Computed values

Within rVV10, a neutral Ta-on-Mo antisite in TiMo2TaS8 (P-6m2) (36-atom cell, from the pure elements) is found to have a formation enthalpy of -0.58 eV.
Within SevenNet-l3i5+D3(BJ) (machine-learned potential), a neutral Se-on-S antisite (site 3 of 3) in Zn8S5Se3 (Pmm2) (32-atom cell, from the pure elements) is found to have a formation enthalpy of 0.42 eV.
A neutral Rh vacancy (site 1 of 3) in Sc6Rh5Ge (Immm, #71) (24-atom cell, from the pure elements) was studied in SevenNet-0 (machine-learned potential), where its formation enthalpy equals 2.02 eV.
A neutral Y-on-Zn antisite (site 4 of 4) in YSc3Zn8 (P3m1, #156) (36-atom cell, from the pure elements) was studied in DFT-PBEsol, where its formation enthalpy equals 1.43 eV.
Within DFT-HSE06, a neutral Se vacancy (next to 3 Cd and 3 Pb) in Pb2CdSnSe4 (R-3m, #166) (32-atom cell, from the pure elements) is found to have a formation enthalpy of 2.44 eV.
Within GAM, a neutral N vacancy (site 3 of 3) in Nb4VC2N3 (P3m1, #156) (40-atom cell, from the pure elements) (remark: doubtful: it includes the strain energy of another functional's geometry) is found to have a formation enthalpy of 2.19 eV.
Within SOGGA, a neutral S vacancy (site 3 of 4) in ordered CdS0.5Te0.5 (R3m, #160) (48-atom cell, from the pure elements) (remark: doubtful: it includes the strain energy of another functional's geometry) is found to have a formation enthalpy of 2.73 eV.
Within DFT-r2SCAN, a neutral Ag interstitial in FrAgGeF6 (P312) (27-atom cell, from the pure elements) is found to have a formation enthalpy of 2.18 eV.
Within PET-OMAD-S (machine-learned potential), a neutral N-on-C antisite in Zr7C2N5 (P-1, #2) (28-atom cell, from the pure elements) is found to have a formation enthalpy of -1.83 eV.
A neutral K vacancy (16-fold site) in KGa3 (F222, #22) (24-atom cell, K-rich) was studied in PET-OMat-S+D3(BJ) (machine-learned potential), where its formation enthalpy equals 1.00 eV.
Within r2SCAN+SOC, a neutral Sn vacancy in V3Sn (P4/mmm, #123) (32-atom cell, V-rich) (remark: doubtful: it includes the strain energy of another functional's geometry) is found to have a formation enthalpy of 3.10 eV.
Within DFT-PBEsol, a neutral Al vacancy (site 4 of 4) in ordered In0.2Al0.8As0.4Sb0.6 (Cm, #8) (30-atom cell, from the pure elements) is found to have a formation enthalpy of 2.70 eV.
Within DFT-HSE06, a neutral Rh-on-Ga antisite (next to 4 Ga, 8 Rh and 2 Sc) in ScRh4Ga3 (Pmmm, #47) (32-atom cell, from the pure elements) (remark: doubtful: it includes the strain energy of another functional's geometry) is found to have a formation enthalpy of 1.78 eV.
A neutral K vacancy in KVCl6 (F-43m, #216) (32-atom cell, from the pure elements) was studied in DFT (LDA) (remark: doubtful: it includes the strain energy of another functional's geometry), where its formation enthalpy equals 5.26 eV.
Within DFT-PBEsol, a neutral As-on-Al antisite (site 4 of 4) in ordered AlP0.125As0.875 (R3, #146) (64-atom cell, from the pure elements) is found to have a formation enthalpy of 1.46 eV.
Within r2SCAN+SOC, a neutral Rb vacancy (7-fold site) in Rb2AgPS4 (P-1, #2) (32-atom cell, from the pure elements) (remark: doubtful: it includes the strain energy of another functional's geometry) is found to have a formation enthalpy of 3.62 eV.